| compound | symmetry | system | functional | result |
|---|---|---|---|---|
| GaAl3P4 | P-43m | Au on Ga's site, an ordered alloy | DD-RSH-CAM | nearest-neighbor Au-P distance (charge state 0) 2.41 Å; off-center distance of the Au dopant, charge state 0 0.14 Å; nearest-neighbor Au-P distance (charge state -1) 2.44 Å; off-center distance of the Au dopant, charge state -1 0.02 Å; nearest-neighbor Au-P distance (charge state -2) 2.44 Å; off-center distance of the Au dopant, charge state -2 0.01 Å |
| ordered InAs0.25P0.75 | P-43m | gold interstitial (Au_i), ordered phase of the alloy | DD-RSH-CAM | nearest-neighbor Au-P distance (charge state +1) 2.48 Å |